First-principles data

Task: estimate the r2SCANh result for Cu16HgZn7Ge8S32 [P-42m, No. 111].
Answer: computed Eg (with SOC) 1.45 eV, ρ 4.56 g/cc and signed distance to the hull of all other phases (positive above) 4 meV/atom

Q: What does r2SCANh give for PbHg7Zn24S32 [Cm]?
A: The computed Eg (with SOC) is 1.98 eV, the ρ is 5.15 g/cc and the signed distance to the hull of all other phases (positive above) is 29 meV/atom.

Q: What does r2SCANh give for Mg4Zn12TeSe15 [Cm, No. 8]?
A: The computed Eg (with SOC) is 2.50 eV, the ρ is 4.76 g/cc and the signed distance to the hull of all other phases (positive above) is 19 meV/atom.

Task: estimate the B3LYP result for LuY3In4(AsO4)8 [I-42m, No. 121].
Answer: computed Eg (with SOC) 4.52 eV, ρ 5.40 g/cc and signed distance to the hull of all other phases (positive above) 40 meV/atom

Q: What does HSE give for Hf7TiO16 [P1]?
A: The computed Eg (with SOC) is 4.89 eV, the ρ is 9.73 g/cc and the signed distance to the hull of all other phases (positive above) is 46 meV/atom.

Task: estimate the HSE result for Cd8Te7Se [F-43m].
Answer: computed Eg (with SOC) 1.11 eV

Task: estimate the HSE result for Na24Er7ScBr48 [P-1] (remark: 4f levels left out).
Answer: computed Eg (with SOC) 4.61 eV

Q: What does r2SCANh give for Ag8Zn16Al7BO32 [I-42m, No. 121]?
A: The computed Eg (with SOC) is 1.58 eV, the ρ is 5.76 g/cc and the signed distance to the hull of all other phases (positive above) is 87 meV/atom.

Q: What does r2SCANh give for Mg8Hg7CdSi16As32 [I-4]?
A: The computed Eg (with SOC) is 1.61 eV, the ρ is 5.03 g/cc and the signed distance to the hull of all other phases (positive above) is 8 meV/atom.

Q: What does HSE give for Ba8In8O19 [Cm, No. 8]?
A: The computed Eg (with SOC) is 2.51 eV.

Task: estimate the r2SCANh result for Ti7Sn16SiO32 [I222, No. 23].
Answer: computed Eg (with SOC) 1.89 eV and ρ 5.46 g/cc

Q: What does B3LYP give for CdZn15Ga8O16N8 [P1, No. 1]?
A: The computed Eg (with SOC) is 2.75 eV, the ρ is 5.69 g/cc and the signed distance to the hull of all other phases (positive above) is 29 meV/atom.

Task: estimate the HSE result for BaSr15Sc32O64 [Fmm2, No. 42].
Answer: computed Eg (with SOC) 4.45 eV

Task: estimate the r2SCANh result for La20Ag3AuS32 [I-4, No. 82].
Answer: computed Eg (with SOC) 2.04 eV, ρ 5.40 g/cc and signed distance to the hull of all other phases (positive above) 43 meV/atom

Task: estimate the HSE result for Gd3LuTa12O36 [Cm, No. 8].
Answer: computed Eg (with SOC) 4.86 eV

Task: estimate the r2SCANh result for Y3AcBi8Ta4O28 [P2/m, No. 10].
Answer: computed Eg (with SOC) 2.82 eV, ρ 8.57 g/cc and signed distance to the hull of all other phases (positive above) 76 meV/atom

Task: estimate the HSE result for Bi(NS2)8(AsF6)7F6 [C2/m, No. 12].
Answer: computed Eg (with SOC) 2.83 eV

Task: estimate the r2SCANh result for Sn15SiS32 [R-3m].
Answer: computed Eg (with SOC) 2.03 eV, ρ 4.23 g/cc and signed distance to the hull of all other phases (positive above) 21 meV/atom

Task: estimate the HSEsol result for Mg3Zn12GeTe16 [I-4m2, No. 119].
Answer: computed Eg (with SOC) 1.12 eV, ρ 5.24 g/cc and signed distance to the hull of all other phases (positive above) 43 meV/atom

Task: estimate the r2SCANh result for Mg15HgTa8N24 [P1, No. 1].
Answer: computed Eg (with SOC) 3.69 eV, ρ 6.12 g/cc and signed distance to the hull of all other phases (positive above) 97 meV/atom

Q: What does HSE give for BiZn24V15O64 [Cm, No. 8]?
A: The computed Eg (with SOC) is 2.96 eV.

Task: estimate the r2SCANh result for Ba8Sr7MgTi16O48 [I4/mmm, No. 139].
Answer: computed Eg (with SOC) 3.06 eV, ρ 5.58 g/cc and signed distance to the hull of all other phases (positive above) 37 meV/atom

Task: estimate the HSEsol result for Cs8Sm8Ge7SiSe32 [P1, No. 1] (remark: 4f levels left out).
Answer: computed Eg (with SOC) 2.47 eV

Q: What does r2SCANh give for Sc17Ir6SbO36 [P1, No. 1]?
A: The computed Eg (with SOC) is 3.10 eV, the ρ is 6.15 g/cc and the signed distance to the hull of all other phases (positive above) is 91 meV/atom.

Task: estimate the HSE result for Na2AgAl3(P2S6)3 [C2, No. 5].
Answer: computed Eg (with SOC) 3.15 eV

Q: What does r2SCANh give for AcBi16Sc15O48 [R3, No. 146]?
A: The computed Eg (with SOC) is 3.57 eV, the ρ is 7.38 g/cc and the signed distance to the hull of all other phases (positive above) is 56 meV/atom.

Q: What does HSE give for SrCa15Bi32O64 [C2/m, No. 12]?
A: The computed Eg (with SOC) is 2.80 eV.

Task: estimate the r2SCAN+U result for Ba8Ca8Mo7PoF56 [P1, No. 1].
Answer: computed Eg (with SOC) 0.92 eV

Task: estimate the r2SCANh result for Ag17CuIn9Al9O36 [P3m1, No. 156].
Answer: computed Eg (with SOC) 1.77 eV, ρ 6.82 g/cc and signed distance to the hull of all other phases (positive above) 108 meV/atom

Q: What does HSE give for In12Sb3AsO28 [C2/m, No. 12]?
A: The computed Eg (with SOC) is 2.37 eV, the ρ is 7.19 g/cc and the signed distance to the hull of all other phases (positive above) is 58 meV/atom.

Q: What does HSE give for Bi15Mg32AsO72 [P3]?
A: The computed Eg (with SOC) is 2.87 eV.

Q: What does r2SCANh give for Ca8Ta11NbO38 [P2, No. 3]?
A: The computed Eg (with SOC) is 4.08 eV, the ρ is 6.33 g/cc and the signed distance to the hull of all other phases (positive above) is 119 meV/atom.